Calculated properties

Q: What does HSE06 give for orthorhombic GaAl2Zn3Ir6 in Cmmm?
A: The average volume per atom is 13.5 Å³/atom.

Q: What does rev-vdW-DF2 give for rhombohedral Sn3Au2Pd3 in R-3m (remark: doubtful)?
A: The density of electronic states g(E) within roughly 0.2 eV on either side of the Fermi level is 0.390 states/eV per atom.

Q: What does SevenNet-l3i5+D3(BJ) (machine-learned potential) give for brookite (TiO2) (shear strain of +3.6% between the [001] and [100] directions)?
A: The strain energy is 4.026 meV per atom and the σ_shear is 3.306 GPa.

Task: estimate the PBEsol result for PdAg2Cu3Sn6 in P3m1.
Answer: formation energy -0.13 eV per atom

Q: What does rev-vdW-DF2 give for trigonal Sn3V2S6Se4 in P3m1 (uniaxial strain ε = +2% along [11-20])?
A: The net magnetization is 0.14 μB per atom.

Q: What does PBEsol give for orthorhombic Sn3Ag12Sb in Fmm2?
A: The density of electronic states g(E) within roughly 0.4 eV on either side of the Fermi level is 0.252 states/eV per atom.

Q: What does r2SCAN give for cubic CuZrF6 (remark: doubtful)?
A: The average nearest-neighbor distance ⟨d_NN⟩ is 2.001 angstrom.

Q: What does PBEsol give for rhombohedral Zn3N2 in R-3c?
A: The average volume per atom is 11.1 Å³/atom.

Task: estimate the LDA result for orthorhombic InNiCoSb in Pmma ((100) biaxial strain, ε = -1.5%) (remark: doubtful).
Answer: average volume per atom 16.0 Å³/atom

Q: What does PBEsol0 give for tetragonal NiSr2H4 in I4/mmm?
A: The calculated VBM–CBM gap is 1.32 eV.

Q: What does r2SCAN give for trigonal AlIn3N3As in P3m1 (cell parameters taken from In3AlN3P)?
A: The density of electronic states g(E) within roughly 0.2 eV on either side of the Fermi level is 0.129 states/eV per atom.

Task: estimate the r2SCAN result for zincblende BeS ((111) biaxial strain, ε = +1.5%).
Answer: hole effective mass (harmonic mean over directions) 0.489 mₑ, strain energy 4.510 meV per atom and average in-plane normal stress (+ tensile, − compressive) 3.357 GPa

Q: What does rev-vdW-DF2 give for CuS2C2O6F6 in P-1 (-1.5% uniaxial strain along [010])?
A: The net magnetization is 0.06 μB per atom.

Task: estimate the LDA result for Li6WO6 in R-3 (remark: doubtful: it includes the strain energy of another functional's geometry).
Answer: formation energy -2.44 eV per atom

Q: What does DSH give for rhombohedral SnNBr in R-3m?
A: The calculated smallest direct gap is 2.006 eV.

Q: What does r2SCAN give for CrB-type MnB ((001) biaxial strain, ε = +2%)?
A: The density of electronic states g(E) within roughly 0.2 eV on either side of the Fermi level is 0.387 states/eV per atom, the average v_F is 3.485 10⁵ m/s, the spin polarization P close to the Fermi level is 6.82 % and the max. atomic spin moment m_s is 2.426 Bohr magnetons.

Q: What does PBEsol give for hexagonal AlZnY in P6_3/mmc?
A: The density of electronic states g(E) within roughly 0.4 eV on either side of the Fermi level is 0.580 states/eV per atom.

Q: What does HSE06 give for orthorhombic Au2SrGeO4 in I222 (uniaxial strain ε = -3% along [010])?
A: The cell length a is 5.736 angstrom, the lattice constant b is 6.419 angstrom, the c is 7.281 angstrom, the volumetric mass density is 7.659 g/cm³, the average nearest-neighbor distance ⟨d_NN⟩ is 1.935 angstrom and the minimum first-shell distance around Au is 2.060 angstrom.

Q: What does PBEsol give for tetragonal CuAu3Sc4 in P4/mmm ((001) biaxial strain, ε = -0.75%)?
A: The average volume per atom is 18.2 Å³/atom.

Q: What does GFN1-xTB (tight binding) give for trigonal PtSnTi2S8 in P3m1 (remark: doubtful: it relaxed to a cell whose proportions differ from the given one's by over 8%)?
A: The average volume per atom is 17.1 Å³/atom.

Task: estimate the PBEsol result for HgCdZnSe3 in Imm2 (remark: without LO-TO splitting).
Answer: highest optical phonon frequency at Γ 202 cm⁻¹

Q: What does vdW-DF-cx give for Ta2SnS4Se2 in P3m1 (-1.2% biaxial strain in the (0001) plane)?
A: The density of electronic states g(E) within roughly 0.2 eV on either side of the Fermi level is 0.702 states/eV per atom.

Q: What does r2SCAN give for monoclinic Co3Fe2Mn in C2/m?
A: The formation energy is -0.10 eV per atom.

Q: What does PBEsol give for monoclinic AlHfZr4N6 in C2/m ((001) biaxial strain, ε = -1%)?
A: The density of electronic states g(E) within roughly 0.4 eV on either side of the Fermi level is 0.280 states/eV per atom, the strain energy is 3.133 meV per atom and the average in-plane normal stress (+ tensile, − compressive) is -3.968 GPa.